LAK predicts that the vanadium zinc nitride V3Zn2N [No. 213] (r2SCAN structure) has a ρ₀λ product (constant mean free path approximation) of 46.5 ×10⁻¹⁶ Ω m².
LAK predicts that Cu2HfIn intermetallic [No. 225] (remark: not checked against measurements) has a ρ₀λ product (constant mean free path approximation) of 12.6 ×10⁻¹⁶ Ω m².
LAK gives the rhenium nitride Re2N [No. 194] (r2SCAN structure) a product of bulk resistivity and electron mean free path for current along a, with constant mean free path of 10.2 ×10⁻¹⁶ Ω m², a ρ₀λ product along c (constant mean free path approximation) of 14.4 ×10⁻¹⁶ Ω m² and a ρ_0λ from the directionally averaged conductivity in the constant-mean-free-path approximation of 11.3 ×10⁻¹⁶ Ω m².
r2SCAN with spin–orbit coupling gives monoclinic TaS3 [P21/m] (r2SCAN structure, axes b < a < c) (remark: without dispersion, so weakly bound layers or chains may lie too far apart) a ρ_0λ from the directionally averaged conductivity in the constant-mean-free-path approximation of 66.9 ×10⁻¹⁶ Ω m².